Calculated properties

Calculations on a Zn atom (bonded to 4 O; 3.82 Å from the defect) at an O vacancy with one H 2.4 Å away (charge -1; as H on metal; the missing O was bonded to 1 In, 1 Ga and 2 Zn; the metals nearest to the vacant site are Zn at 1.5 Å, Zn at 1.6 Å, In at 2.0 Å, Ga at 3.0 Å and Ga at 3.6 Å) in amorphous indium gallium zinc oxide with an atomic ratio of In:Ga:Zn = 1:1:2 with HSE06 on r2SCAN geometries (remark: such values missed their lab check; a learned potential made the glass; it may ionize in a larger cell; metals trap two of the electrons, and in HSE06 such forms are almost never as stable as charge +1; includes a lasting rearrangement of the glass) yield a ⁶⁷Zn NQCC (C_Q) of -20.5 MHz.